DFT results

Task: estimate the DFT-LDA result for W<sub>6</sub>CoCu (Pm-3).
Answer: spin polarization near the Fermi level -10.78 % and largest on-site spin moment 0.336 Bohr magnetons

Task: estimate the DFT-LDA result for MnMoN2 (P63/mmc) (remark: doubtful).
Answer: spin polarization near the Fermi level -3.70 %

Q: What does DFT (PBE) give for MoCo<sub>2</sub> (Fd-3m) (remark: doubtful)?
A: The spin polarization near the Fermi level is -38.85 % and the largest on-site spin moment is 0.864 Bohr magnetons.

Task: estimate the DFT (PBEsol) result for KLaNbRuO<sub>6</sub> (F-43m) (+3% uniaxial strain along [111]) (remark: doubtful).
Answer: spin polarization near the Fermi level -51.30 %